Compound	System	Theory	Remark	Thermodynamic transition level ε(+1/0) relative to the valence band maximum of amorphous SiO$_{2}$ [eV]	Thermodynamic transition level (+1/0), energy below the conduction band minimum of amorphous SiO$_{2}$ [eV]	E(0/-1) − E$_{V}$ in terms of the 4H-SiC valence band edge [eV]	E$_{C}$ − ε(0/-1) of 4H-SiC [eV]	Thermodynamic transition level ε(0/-1) relative to the valence band maximum of amorphous SiO$_{2}$ [eV]	Thermodynamic transition level (0/-1), energy below the conduction band minimum of amorphous SiO$_{2}$ [eV]
near-interfacial interstitial C in a stack of nitrided SiO$_{2}$ on the polar faces of 4H-SiC	5.4 Å into the 4H-SiC from interface 2, the C face, (000-1), of 4H-SiC against nitrided SiO2, bonded to 1 C + 2 Si at charge +2, bonded to 4 Si at charge -2	DFT-HSE06	one site in one model; this method missed its lab check	3.82	3.65	2.70	0.43	5.04	2.44